Relaxed structures from a DFT study of the aqueous cleavage of the Si-Ge bond of SiH2(GeH3)-GeH3 (a cluster model of SiGe) by HF2⁻; 2 further explicit waters

They can include metastable forms and fragments. Learned potentials proposed many of the starting structures.

The reactants' complex (2 F, 2 Ge, 13 H, 2 O and 1 Si atoms, charge -1, singlet), relaxed in B3LYP-D4 in a continuum of water:
20
pbc="F F F"
Ge -0.86 -0.489 -2.448
Si -1.564 0.678 -0.484
Ge -2.092 -0.867 1.26
F 2.57 0.904 -0.936
F 2.289 2.483 0.695
O 1.286 0.618 2.482
O 1.848 -1.262 0.437
H -2.054 -1.245 -3.069
H 0.232 -1.525 -2.115
H -0.299 0.477 -3.513
H -0.502 1.616 -0.041
H -2.775 1.481 -0.806
H -2.358 -0.146 2.599
H -3.362 -1.661 0.886
H -0.948 -1.878 1.472
H 1.604 1.377 1.949
H 1.406 -0.139 1.868
H 2.43 1.727 -0.117
H 2.102 -0.513 -0.157
H 1.048 -1.636 0.038

The products' complex (2 F, 2 Ge, 13 H, 2 O and 1 Si atoms, charge -1, singlet), relaxed in B3LYP-D4 in a continuum of water:
20
pbc="F F F"
Ge 0.854 -0.717 -1.439
Si -0.387 -1.566 0.431
Ge 1.969 1.43 2.109
F 0.945 -2.556 0.976
F -1.842 -0.525 -0.129
O -2.716 -0.729 -2.69
O -1.677 2.138 0.361
H 2.386 -0.726 -1.213
H 0.468 0.728 -1.837
H 0.609 -1.578 -2.707
H -0.436 -0.811 1.708
H -1.268 -2.748 0.249
H 0.829 1.559 3.134
H 3.078 2.443 2.447
H 2.544 0.005 2.15
H -1.901 -0.876 -3.195
H 1.428 1.721 0.699
H -0.734 2.285 0.531
H -2.41 -0.652 -1.76
H -1.739 1.175 0.178

An intermediate (2 F, 2 Ge, 13 H, 2 O and 1 Si atoms, charge -1, singlet), relaxed in B3LYP-D4 in a continuum of water:
20
pbc="F F F"
Ge 0.77 -1.795 0.387
Si -0.483 -0.559 -1.239
Ge -2.629 -1.759 -0.588
F 1.026 0.373 -1.761
F 2.322 4.23 -0.549
O 0.231 1.604 2.082
O 2.111 1.906 0.107
H 0.215 -1.528 1.811
H 0.617 -3.32 0.161
H 2.291 -1.504 0.449
H -1.11 0.741 -0.871
H -0.605 -1.07 -2.632
H -2.694 -3.318 -0.76
H -3.123 -1.587 0.892
H -3.899 -1.304 -1.395
H 2.22 3.257 -0.279
H 0.164 0.656 2.285
H -0.628 1.822 1.686
H 1.454 1.808 0.841
H 1.75 1.349 -0.628

An intermediate (2 F, 2 Ge, 13 H, 2 O and 1 Si atoms, charge -1, singlet), relaxed in B3LYP-D4 in a continuum of water:
20
pbc="F F F"
Ge 0.857 -1.255 -1.587
Si -0.472 -1.962 0.267
Ge 1.854 0.77 2.084
F 0.569 -2.671 1.336
F -2.293 -0.833 -1.405
O -0.065 2.456 -0.134
O -2.477 1.399 -0.506
H 0.65 0.232 -1.92
H 0.485 -2.084 -2.836
H 2.354 -1.487 -1.292
H -1.121 -0.89 1.047
H -1.419 -3.05 -0.066
H 2.888 1.59 2.995
H 2.918 -0.355 1.677
H 1.25 -0.068 3.308
H 0.419 2.353 -0.969
H 0.484 1.94 0.527
H -2.377 0.121 -1.048
H -1.566 1.796 -0.364
H -2.938 1.999 -1.113
